First-principles data

DFT-PBEsol gives Te substituting for Ag in AgC2N3 [Pnma] (1 in 8) a substitution energy of 0.98 eV. DFT-PBEsol gives a Te-on-I substitution (Te_I) (site 3 of 3) in Ba4PI5 [No. 2] (1 out of 15) a substitution energy of 2.08 eV. BLYP predicts that a Fe-on-Nb substitution (Fe_Nb) in A15 triniobium aluminide [No. 223] (1 out of 24) (remark: doubtful: it includes the strain energy of another functional's geometry) has a substitution energy of 0.34 eV. rev-vdW-DF2 gives a Ga-on-Pb substitution (Ga_Pb) (site 1 of 2) in MgPb4Se5 [No. 12] (1 out of 12) (remark: doubtful: it includes the strain energy of another functional's geometry) a substitution energy of 0.81 eV. PET-OMat-S (machine-learned potential) predicts that a Pb-on-In substitution (Pb_In) in In2HfSiO7 [No. 8] (1 out of 6) has a substitution energy of 1.88 eV. DFT-PBEsol predicts that a Sb-on-Cd substitution (Sb_Cd) in CdSnZn2Te4 [No. 82] (1 out of 4) (remark: doubtful) has a substitution energy of 1.88 eV. DFT-r2SCAN gives a Sc-on-Ba substitution (Sc_Ba) in 2H-barium nickel trioxide (1 out of 6) a substitution energy of 0.04 eV. DFT-r2SCAN predicts that an In-on-Nb substitution (In_Nb) in beta-niobium hemicarbide (1 out of 18) has a substitution energy of 3.13 eV. PBEsol+D3(BJ) predicts that a Sn-on-Si substitution (Sn_Si) in ordered Ge0.9Si0.1 [No. 82] (1 out of 4) has a substitution energy of 0.19 eV. PET-OMAD-S (machine-learned potential) gives a Zn-on-Cu substitution (Zn_Cu) (10-fold site) in Ir2Cu3Al5 [No. 12] (1 out of 12) a substitution energy of 0.12 eV. DFT-r2SCAN gives a Be-on-Ga substitution (Be_Ga) (next to 3 As and 1 P) in InGa3PAs3 [No. 25] (1 out of 12) (remark: doubtful) a substitution energy of 0.80 eV. mBEEF gives a Si-on-Ga substitution (Si_Ga) in PbGaBO4 [No. 62] (1 out of 4) (remark: doubtful: it includes the strain energy of another functional's geometry) a substitution energy of -0.31 eV. DFT-PBEsol gives F substituting for O (site 3 of 7) in GeSi4O10 [Cm] (1 in 20) a substitution energy of 2.88 eV. rMS-RPBEl predicts that a Cr-on-Ni substitution (Cr_Ni) in fluorite-type nickel disilicide (1 out of 16) (remark: doubtful: it includes the strain energy of another functional's geometry) has a substitution energy of 0.53 eV. DFT (LDA) predicts that a Se-on-S substitution (Se_S) in Zr2S [No. 164] (1 out of 9) (remark: doubtful: it includes the strain energy of another functional's geometry) has a substitution energy of 1.37 eV. N12 gives Hf substituting for Sc in ScNi2Ge2 [I4/mmm] (1 in 5) (remark: doubtful: it includes the strain energy of another functional's geometry) a substitution energy of 0.12 eV.